Calculated properties

At the r²SCAN+rVV10 level, VOF (P21/m) shows a magnetization M of 0.67 μB per atom. At the r2SCAN level, NaV₃O₆(SO₄)₂ (R32, rhombohedral) shows a mean atomic volume of 12.3 Å³/atom. According to r2SCAN, NaVO₂ (R3̄m, rhombohedral) has a calculated density of 4.26 g/cc. At the r²SCAN+rVV10 level, K2AgTeI (R-3m) shows a magnetization M of 0.00 μB per atom. According to PBE, TiW₂Cu (P4/nmm, tetragonal) has a mean atomic volume of 15.2 Å³/atom. At the PBE level, NaFeF₄ (P1̄, triclinic) shows a highest magnetic moment on any atom of 3.81 μB, a magnetization of 0.23 T and an E(lowest non-FM order) − E(FM) of -136 meV per magnetic atom. According to r²SCAN+rVV10, Cs₂Cu₃Zn₃Se₆ (R32, rhombohedral) has a magnetization M of 0.00 μB per atom. At the vdW-DF-cx level, NbSe₂F₂ (C2/m, monoclinic) shows a formation energy of -1.73 eV/atom. At the r2SCAN level, Rb3Mn2O8 (R-3m) shows a calculated band gap of 0.00 eV. According to r2SCAN, Ca₂Cr₂Si₂C (I4/mmm, tetragonal) has a mean atomic volume of 17.3 Å³/atom. According to r²SCAN+U, Na₂Lu₂FeO₅ (P1, triclinic) has a highest magnetic moment on any atom of 3.29 μB, a magnetization of 0.00 T and an E(lowest non-FM order) − E(FM) of -71 meV per magnetic atom. According to spin-polarised G0W0@HSE06, FeCrF6 (R-3) (start: HSE06) has a HSE06+G0W0 offset of the lowest empty d level above the conduction band minimum of 0.00 eV. According to r²SCAN+rVV10, KInBr₂ (Pnma, orthorhombic) has a formation energy of -1.32 eV/atom. At the HSE06 with spin-orbit coupling level, PtS₂Cl₆ (P1̄, triclinic) shows a difference between the direct and fundamental band gaps (HSE06+SOC) of 0.00 eV and a HSE06 energy gap without minus with spin-orbit interaction of 0.14 eV. At the r²SCAN+rVV10 level, BiC₆F₃ (P1̄, triclinic) shows a formation energy of -1.03 eV/atom. According to r2SCAN, La₃Au₃PbSn₂ (P6₃mc, hexagonal) has a calculated density of 9.58 g/cc, an energy relative to the most stable decomposition products of 17 meV/atom, an E_coh of 4.40 eV/atom and a total DOS at the Fermi energy of 0.08 per eV per atom.